{"compound": "the gas-phase dissociation Ru(C6H6)(chd) → Ru(C6H6) + chd", "system": "chd: 1,3-cyclohexadiene", "method": "ωB97M-V//ωB97X-D3(BJ)", "remark": "not checked against measurements", "bond dissociation energy (BDE) at 0 K [eV]": 3.38}